Calculated properties

Calculations on VW in R-3m with GGA-PBEsol yield an energy relative to the Cmmm order of 1.047 meV/atom.
With PBE0, we obtain for Ti₃HfO₈ in Imm2 (remark: doubtful: it includes the strain energy of another functional's geometry) an energy relative to the Cmmm order of -0.636 meV/atom.
With WC, we obtain for B2 MoW in Pm3̄m (remark: doubtful: it includes the strain energy of another functional's geometry) an energy relative to the Cmmm order of -8.403 meV/atom.
Calculations on AlY₃N₄ in Cmmm (ordered Imma structure) with GGA-PBEsol yield an energy relative to the Cmmm order of 0.000 meV/atom.